Simulation summary

| Crystal | Space group | Case | Theory | Remark | Result |
|---|---|---|---|---|---|
| AlN | - | Se at the N position (SeN), net spin 0 μB at charge +1 and 1 μB at charge 0 | r²SCAN | this method missed its lab check | transition level above valence band (+1/0) 4.56 eV; transition level below conduction band (+1/0) 0.34 eV |
| inverse spinel Zn2SnO4 | No. 91 | La at the Sn position (LaSn) | HSE06 | less sure for a partly filled d or f shell; a charge may not be stable; the host's gap may be too narrow; not checked against measurements | transition level above valence band (0/-1) 0.80 eV; transition level below conduction band (0/-1) 2.51 eV |
| alpha-Al2O3 | - | vacancy-C pair (VO–CAl), net spin 0 μB at charge +1 and 1 μB at charge 0, in a metastable form at charge 0 | DD-r²SCAN | one charge is never the lowest (negative U) | transition level above valence band (+1/0) 5.75 eV; transition level below conduction band (+1/0) 4.40 eV |
| HfZrO4 | No. 7 | S at the O position (SO), on the O site with 2 Hf + 1 Zr neighbours at a mean 2.11 Å, net spin 0 μB at charge +2 and 1 μB at charge +1, in a metastable form at charge +1 | HISS | one charge is never the lowest (negative U); this method missed its lab check | transition level above valence band (+2/+1) 3.02 eV; transition level below conduction band (+2/+1) 3.48 eV |
| Ge4Se3S | No. 2 | Pt at the Ge position (PtGe), an ordered alloy, on the 2i site with 1 S + 2 Se neighbours at a mean 2.53 Å | DD-RSH-CAM | spin-orbit coupling matters here, and is left out; less sure for a partly filled d or f shell; a charge may not be stable | transition level above valence band (+1/0) 0.10 eV; transition level below conduction band (+1/0) 1.31 eV; transition level above valence band (0/-1) 0.77 eV; transition level below conduction band (0/-1) 0.64 eV; transition level above valence band (-1/-2) 0.82 eV; transition level below conduction band (-1/-2) 0.60 eV |
| zinc-blende GaP | F-43m | Ir on Ga's site, net spin 0 μB at charge +2 and 1 μB at charge +1 | HSE06 | - | transition level above valence band (+2/+1) 0.21 eV; transition level below conduction band (+2/+1) 2.05 eV |
| wurtzite BeO | No. 186 | O vacancy (VO), net spin 1 μB at charge -1 and 0 μB at charge -2 | HISS | one charge is never the lowest (negative U); this method missed its lab check | transition level above valence band (-1/-2) 9.03 eV; transition level below conduction band (-1/-2) 1.81 eV |
| HfSiO4 | No. 141 | Ru at the Si position (RuSi) | r²SCAN with HSE06 band edges | less sure for a partly filled d or f shell; a charge may not be stable; the carriers may be the host's own; the host's gap may be too narrow | transition level above valence band (+3/+2) 0.21 eV; transition level below conduction band (+3/+2) 7.04 eV |
| Si2CN4 | Aea2 | Cd on C's site | DD-RSH-CAM | - | transition level above valence band (+3/+2) 1.92 eV; transition level below conduction band (+3/+2) 5.54 eV; transition level above valence band (+2/+1) 2.18 eV; transition level below conduction band (+2/+1) 5.28 eV; transition level above valence band (+1/0) 2.76 eV; transition level below conduction band (+1/0) 4.70 eV |
| monoclinic HfO2 | - | oxygen–hafnium divacancy (VO–VHf), on the O site with 3 Hf neighbours at a mean 2.08 Å, net spin 0 μB at charge -2 and 1 μB at charge -3, in a metastable form at charge -3 | r²SCAN | this method missed its lab check | transition level above valence band (-2/-3) 4.39 eV; transition level below conduction band (-2/-3) 0.19 eV |
| m-ZrO2 | - | Ag at the Zr position (AgZr), net spin 0 μB at charge +1 and 1 μB at charge 0 | HSE06 | the same atoms are lower as another defect; the spin is unsure; one charge is never the lowest (negative U) | transition level above valence band (+1/0) 1.70 eV; transition level below conduction band (+1/0) 3.59 eV |
| MgZnSe2 | No. 115 | C at the Zn position (CZn), an ordered alloy | DD-RSH-CAM | - | transition level above valence band (-1/-2) 3.43 eV; transition level below conduction band (-1/-2) 0.32 eV |
| 4H-SiC | - | O-Mg pair (O_i–Mg_Si), in its lowest form at each charge | HSE06 | not checked against measurements | transition level above valence band (-1/-2) 2.39 eV; pressure coefficient of the transition level's height above the valence band (-1/-2) 4 meV/GPa; pressure coefficient of the transition level's depth below the conduction band (-1/-2) -2 meV/GPa |
| InGaZnO4 | No. 10 | vacancy-W pair (VGa–WIn), with its cations ordered, on the In site with 6 O neighbours at a mean 2.19 Å, net spin 1 μB at charge +1 and 0 μB at charge 0, in a metastable form at charge +1 | HSE06 | the same atoms are lower as another defect | transition level above valence band (+1/0) 0.89 eV; transition level below conduction band (+1/0) 2.13 eV |
| quartz-type GeO2 | - | Ge vacancy (VGe), net spin 0 μB at charge 0 and 1 μB at charge -1, in a metastable form at charge -1 | HISS | one charge is never the lowest (negative U); this method missed its lab check | transition level above valence band (0/-1) 6.05 eV; transition level below conduction band (0/-1) 0.86 eV |
| zincblende ZnS | No. 216 | Bi at the S position (BiS) | r²SCAN with HSE06 band edges | spin-orbit coupling matters here, and is left out; the host's gap may be too narrow; this method missed its lab check | transition level above valence band (+2/+1) 0.58 eV; transition level below conduction band (+2/+1) 2.79 eV; transition level above valence band (+1/0) 1.22 eV; transition level below conduction band (+1/0) 2.16 eV; transition level above valence band (0/-1) 1.87 eV; transition level below conduction band (0/-1) 1.51 eV |
| BN | No. 216 | N vacancy (VN), net spin 1 μB at charge 0 and 0 μB at charge -1 | DD-r²SCAN | - | transition level above valence band (0/-1) 5.22 eV; transition level below conduction band (0/-1) 1.46 eV |
| GaN | - | Li-Li pair (Li_i–Li_Ga), in its lowest form at each charge | HSE06 | not checked against measurements | transition level above valence band (+1/0) 0.26 eV; pressure coefficient of the transition level's height above the valence band (+1/0) -10 meV/GPa; pressure coefficient of the transition level's depth below the conduction band (+1/0) 48 meV/GPa |
| WO3 | No. 14 | Au at the W position (AuW) | G0W0@r²SCAN + r²SCAN relaxation energies | spin-orbit coupling matters here, and is left out; less sure for a partly filled d or f shell; the host's gap is unsure; not converged with the cell's size; not checked against measurements | transition level above valence band (0/-1) 1.21 eV |
| antiferrodistortive SrTiO3 | - | Tc at the Ti position (TcTi), net spin 3 μB at charge 0 and 2 μB at charge -1 | HSE06 | depends on the cell's size; may include a distortion of the host itself | transition level above valence band (0/-1) 3.27 eV; transition level below conduction band (0/-1) 0.08 eV |
| low quartz (SiO2) | - | Li-C pair (Li_i–C_O), net spin 1 μB at charge +2 and 2 μB at charge +1, in a metastable form at charge +1 | r²SCAN | one charge is never the lowest (negative U); the pair isn't bound at some charges; this method missed its lab check | transition level above valence band (+2/+1) 2.87 eV; transition level below conduction band (+2/+1) 3.74 eV |
| ZnSe | - | vacancy-N pair (VSe–NSe), in its lowest form at each charge | r²SCAN | not checked against measurements | transition level above valence band (+1/-1) 1.32 eV; pressure coefficient of the transition level's height above the valence band (+1/-1) -139 meV/GPa; pressure coefficient of the transition level's depth below the conduction band (+1/-1) 205 meV/GPa |
| CaF2 | No. 225 | vacancy-La pair (VCa–LaCa), in its lowest form at each charge | r²SCAN | not checked against measurements | transition level above valence band (0/-1) 0.51 eV; pressure coefficient of the transition level's height above the valence band (0/-1) 33 meV/GPa; pressure coefficient of the transition level's depth below the conduction band (0/-1) 34 meV/GPa |
| free-standing 2H-MoS2 ML with Co at one Mo site and an H atom adsorbed beside it | - | - | rev-vdW-DF2 | such values missed their lab check | transition level above valence band (+2/+1) -0.58 eV; transition level below conduction band (+2/+1) 2.31 eV; transition level relative to the vacuum level (+2/+1) -6.74 eV; transition level above valence band (+1/0) 0.37 eV; transition level below conduction band (+1/0) 1.36 eV; transition level relative to the vacuum level (+1/0) -5.79 eV |